First-principles data

compound; symmetry; functional; formation energy [eV per atom]
Ir3In2Al; P4/mmm; r²SCAN+SOC; -0.41